Calculated properties

An N atom (in C6H18N3Si; bonded to 2 C and Si; one of 2 alike) of the adsorbed product of the step O-H* + SiH(NMe2)3 → O-Si(NMe2)3* + H2 on α-cristobalite SiO2(101) with 4.9 Q³ silanols/nm² (surface coverage 0.61 nm⁻²) was studied in r²SCAN+rVV10 (remark: the product may have lower forms), where its d(N–C) equals 1.45 Å, its d(N–Si) equals 1.70 Å and its vertical offset Δz from the highest non-H atom of the pre-adsorption surface equals 2.5 Å.